Calculated properties

r²SCAN+U run on Rb2USi3O9 (P63/m) finished: maximum local spin magnetic moment μ_spin within a sphere = 1.69 Bohr magnetons, avg. spin splitting (VBM − 1 eV to VBM) = 0.000 eV, average spin splitting in the lowest 1 eV of unoccupied states = 0.00 eV, E(best non-AM order) − E(best AM order) = 0.0 meV per magnetic atom
DFT (r2SCAN) run on NiRuRhPt (I4̄m2) finished: maximum local spin magnetic moment μ_spin within a sphere = 0.48 Bohr magnetons
r²SCAN+U run on CuZnP₄O₁₂ (C2/c) finished: maximum local spin magnetic moment μ_spin within a sphere = 0.80 Bohr magnetons, avg. spin splitting (VBM − 1 eV to VBM) = 0.023 eV, average spin splitting in the lowest 1 eV of unoccupied states = 0.003 eV, E(best non-AM order) − E(best AM order) = 0.0 meV per magnetic atom
r²SCAN+rVV10 run on zincblende MnTe finished: maximum local spin magnetic moment μ_spin within a sphere = 4.34 Bohr magnetons; vs experiment: MnTe (NiAs type, P63/mmc): ordered moment = 5 μB (for Mn)
r²SCAN+rVV10 run on SrFeGe (P4/nmm) finished: maximum local spin magnetic moment μ_spin within a sphere = 2.92 Bohr magnetons
r²SCAN+U run on Mn₂AsPO₇ (Cm) finished: maximum local spin magnetic moment μ_spin within a sphere = 4.21 Bohr magnetons, E(best non-AM order) − E(best AM order) = -2.4 meV per magnetic atom
r²SCAN+U+rVV10 run on PbMoCl₆ (C2/c) finished: maximum local spin magnetic moment μ_spin within a sphere = 1.43 Bohr magnetons, avg. spin splitting (VBM − 1 eV to VBM) = 0.042 eV, average spin splitting in the lowest 1 eV of unoccupied states = 0.023 eV, E(best non-AM order) − E(best AM order) = 0.5 meV per magnetic atom
DFT (r2SCAN) run on Y₂CoNi₃Si₄ (P4̄m2) finished: maximum local spin magnetic moment μ_spin within a sphere = 1.08 Bohr magnetons